| compound | space group | system | functional | remark | total magnetic moment per atom [μB per atom] |
|---|---|---|---|---|---|
| WCrO4 | Immm | +4.5% shear strain between [001] and [010] | GGA-PBE | - | 0.00 |
| CdMnSSe | R3m | - | HSE | not the ground state | 1.25 |